Simulation summary

When paramontroseite VO2 is calculated with r²SCAN, the energy of formation is -2.57 eV/atom. When V2O4 (P21/c) is measured, the formation enthalpy is -342 kcal/mol (298 K).
We ran r2SCAN+rVV10 on ordered ZnSnAs1.5P0.5 (C2, No. 5) and found that its energy of formation is -0.25 eV/atom.
We ran r²SCAN on Mn3Ta (Fm-3m, No. 225) and found that its energy of formation is 0.07 eV/atom.
We ran GGA-PBEsol on Ti3Co2Ga3 (P63/mcm) and found that its energy of formation is -0.40 eV/atom.
We ran r²SCAN on NiErSi (Pnma, No. 62) and found that its energy of formation is -0.88 eV/atom.
When Ta3Ga2N (P4132) is calculated with r²SCAN, the energy of formation is -0.62 eV/atom.
We ran r²SCAN on Ti2K2O5 (C2/m, No. 12) and found that its energy of formation is -2.91 eV/atom.
We ran r2SCAN+rVV10 on hexagonal Mg3BN3 and found that its energy of formation is -1.06 eV/atom.
When Pt5Rh (C2/m, No. 12) (spin polarization neglected) is calculated with r²SCAN, the energy of formation is -0.01 eV/atom.
We ran r²SCAN on AlHf3N (Cmcm, No. 63) and found that its energy of formation is -1.05 eV/atom.
We ran HSEsol on Cu2CoO4 (Fd-3m) and found that its energy of formation is -0.77 eV/atom.
We ran r2SCAN+U on ReMnPb2O6 (I4mm, No. 107) and found that its energy of formation is -1.70 eV/atom.
When FeMnLiO4 (Imma, No. 74) is calculated with r2SCAN+U, the energy of formation is -1.94 eV/atom.
We ran r²SCAN on MnP-type MoAs and found that its energy of formation is -0.27 eV/atom.
When Ga4GeSb2Se (I-4, No. 82) is calculated with r²SCAN, the energy of formation is -0.28 eV/atom.
We ran r²SCAN on Ti2Fe3Li5O10 (P1, No. 1) and found that its energy of formation is -2.35 eV/atom.
When CrS (P6_3/mmc, No. 194) is calculated with r²SCAN, the energy of formation is -0.87 eV/atom. Measurements on CrS (monoclinic, C2/c) find a formation enthalpy of -155.6 kJ/mol, or -0.8063 eV/atom (298 K).
When La3Ni4Ge4 (Immm) is calculated with r²SCAN, the energy of formation is -0.74 eV/atom.
We ran r2SCAN+U on BaNi3V2O10H2 (R-3m, No. 166) and found that its energy of formation is -2.01 eV/atom.
When CuNi2O4 (Fd-3m) is calculated with r²SCAN, the energy of formation is -1.00 eV/atom.
When FeAsO3 (Pnma, No. 62) is calculated with r2SCAN+U, the energy of formation is -1.40 eV/atom.
We ran r²SCAN on CrYTeO6 (P-31c, No. 163) and found that its energy of formation is -2.35 eV/atom.
We ran r²SCAN on Fe5Ga2Si (I4/mmm) and found that its energy of formation is -0.12 eV/atom.
We ran r²SCAN on Ir2GaO6 (P4_2/mnm, No. 136) and found that its energy of formation is -1.23 eV/atom.
When Zn2SrP2 (P-3m1, No. 164) is calculated with r²SCAN, the energy of formation is -0.84 eV/atom.
When In2BeTe4 (I-4, No. 82) is calculated with r2SCAN+rVV10, the energy of formation is -0.44 eV/atom.
We ran r²SCAN on MoTaB2 (Amm2, No. 38) and found that its energy of formation is -0.71 eV/atom.
When NiMo3B3 (Cmcm, No. 63) is calculated with r²SCAN, the energy of formation is -0.51 eV/atom.
We ran r2SCAN+rVV10 on ZnSe2 (P-42_1m, No. 113) and found that its energy of formation is -0.45 eV/atom.
We ran r²SCAN on AlCo4Fe (P3m1, No. 156) and found that its energy of formation is -0.23 eV/atom.
When Co2Fe5 (R-3m, No. 166) is calculated with r²SCAN, the energy of formation is -0.15 eV/atom.
We ran r²SCAN on ordered Cs0.75Li0.25Pb (Cmcm, No. 63) and found that its energy of formation is -0.41 eV/atom.